We ran r2SCAN+rVV10 shifted to the HSE06 gap on Ba2ZnHfSe5 (space group Cmc21) and found that its refractive index at 589 nm for light polarized along a is 2.90, its real part of the refractive index for E ∥ b at 589 nm is 2.81 and its index of refraction for c-polarized light (589 nm) is 2.69. We ran r2SCAN+rVV10 shifted to the HSE06 gap on RbNbSBr4 (space group C2) and found that its refractive index at 589 nm for light polarized at 53° to a is 2.28, its index of refraction at 589 nm for light polarized 33° from the c-axis is 2.34 and its real part of the refractive index for E ∥ b at 589 nm is 2.43. When Ba2RhOF6 (space group Cc) is calculated with r2SCAN shifted to the HSE06 gap, the index of refraction for c-polarized light (589 nm) is 1.98, the refractive index along a* (λ = 589 nm) is 1.69 and the real part of the refractive index for E ∥ b at 589 nm is 1.74. We ran r2SCAN+rVV10 shifted to the HSE06 gap on NiSc6Br10 (space group P-1) and found that its index of refraction at 589 nm for light polarized 57° from the c-axis is 1.86, its refractive index at 589 nm for light polarized at 21° to a is 1.94 and its refractive index at 589 nm for light polarized at 27° to b is 2.15. When RbTlTcBr6 (space group C2/c) is calculated with r2SCAN+rVV10 shifted to the HSE06 gap, the index of refraction at 589 nm for light polarized 3° from the c-axis is 2.18, the n(589 nm) nearly ⊥ bc is 2.36 and the real part of the refractive index for E ∥ b at 589 nm is 2.41. We ran r2SCAN+rVV10 shifted to the HSE06 gap on C12H20CuN12Na2O18 (space group P-1) and found that its refractive index at 589 nm for light polarized at 26° to a is 1.45, its refractive index at 589 nm for light polarized at 28° to b is 1.74 and its index of refraction at 589 nm for light polarized 55° from the c-axis is 1.75. When KAu(NO3)4 (space group P21/c) is calculated with r2SCAN shifted to the HSE06 gap, the real part of the refractive index for E ∥ b at 589 nm is 1.69, the index of refraction at 589 nm for light polarized 57° from the c-axis is 1.82 and the refractive index at 589 nm for light polarized at 27° to a is 1.85. We ran r2SCAN+rVV10 shifted to the HSE06 gap on C16H12N2S (space group P-1) and found that its index of refraction at 589 nm for light polarized 49° from the c-axis is 1.68, its refractive index at 589 nm for light polarized at 32° to a is 1.91 and its index of refraction at 589 nm for light polarized 44° from the c-axis is 2.07. We ran r2SCAN+rVV10 shifted to the HSE06 gap on K3CeP2 (space group Ibam) and found that its refractive index at 589 nm for light polarized along a is 2.34, its real part of the refractive index for E ∥ b at 589 nm is 2.35 and its index of refraction for c-polarized light (589 nm) is 2.71. When CaAg5SbO6 (space group P-31c) is calculated with r2SCAN shifted to the HSE06 gap, the no(589 nm) is 2.60 and the index of refraction for c-polarized light (589 nm) is 2.54. When NaYO2 (space group R-3m) is calculated with r2SCAN shifted to the HSE06 gap, the no(589 nm) is 1.86 and the index of refraction for c-polarized light (589 nm) is 1.77. When trigonal yttrium oxide fluoride is calculated with r2SCAN shifted to the HSE06 gap, the no(589 nm) is 1.80 and the index of refraction for c-polarized light (589 nm) is 1.77. Experiment gives YOF (orthorhombic) a refractive index of 1.76 (at 589 nm).